First-principles data

According to PW91, LiAg₃Cl₄ (Pm3̄m) has a ΔE_mix vs. Fm3̄m LiCl and Fm3̄m AgCl of 19.80 meV per atom.